DFT results

Calculations on the reaction InMe3 → C3H8In* + H* (by C-H scission, with the H going to the surface's N; InMe3 = trimethylindium) on clean (100) surface of TiN (A = 1.16 nm² per cell) with r²SCAN+rVV10 yield a H–N separation at the saddle point for the bond that forms of 1.18 Å, a C–H separation at the saddle point for the bond that breaks of 1.62 Å and a lower bound on the magnitude of the imaginary vibrational frequency at the transition state of 703 1/cm.
With r²SCAN+rVV10, we obtain for bare InP(110) (remark: a thin slab's edges, which may be those of its other face) an absolute VBM position (vacuum level = 0) of -5.42 eV and an absolute CBM position (vacuum level at 0) of -4.08 eV.